CaCdN$_{4}$Si$_{2}$ (I$\bar{4}$, No. 82); HLE17; theoretical direct gap E$_{g}$,dir 3.200 eV